formula & theory & computed band gap [eV] \\
\hline
portlandite (CaH₂O₂) & HSE06@PBE & 6.0 \\